1. tetragonal LaScOs [P4/nmm]: DFT (PBEsol) (remark: without LO-TO splitting) highest zone-center phonon 265 cm⁻¹
2. cubic Ti2WNi [Fm-3m]: PET-OMat-S (machine-learned potential) (remark: without LO-TO splitting) highest zone-center phonon 262 cm⁻¹